Calculated properties

near-interface oxygen vacancy in a-SiO2/a-InGaZnO4, 6.4 Å into the amorphous InGaZnO4 from interface 1, at a site bonded to 1 Ga + 1 In + 1 Zn by HISS (remark: one site in one model; shallow levels aren't counted; a nearby site is lower; a lower state of another sort isn't counted; a lower structure may be missing) -> thermodynamically stable charge state with E_F at the valence band maximum of amorphous InGaZnO4 2 e, stable charge state at the CBM of amorphous InGaZnO4 0.00 e
near-interface oxygen vacancy in a-Al2O3/a-InGaZnO4, 0.7 Å into the amorphous InGaZnO4 from interface 2, at a site bonded to 1 Al + 1 Ga + 1 In by TASK (remark: one site in one model; shallow levels aren't counted; a lower structure may be missing) -> thermodynamically stable charge state with E_F at the valence band maximum of amorphous InGaZnO4 2 e, stable charge state at the CBM of amorphous InGaZnO4 0.00 e